Compound, Case, Functional, Remark, Core-level C 1s binding-energy shift (relative to C bonded to 3 H and N in gaseous Ga(NMe2)3) [eV]
α-cristobalite SiO2(101) with 4.9 single silanols per nm², "C atom (in C4H11GaN2; bonded to 3 H and N; one of 3 alike) of the adsorbed product of the step O-Ga(NMe2)2* + H → O-Ga(NMe2)(NMeCH2)* + H2 (earlier: Ga(NMe2)3 monomer binds at O-H and loses NMe2 as HNMe2), coverage 0.61 per nm²", PBEsol ΔSCF on r²SCAN+rVV10 geometries, not checked against measurements; the product may have lower forms, 0.43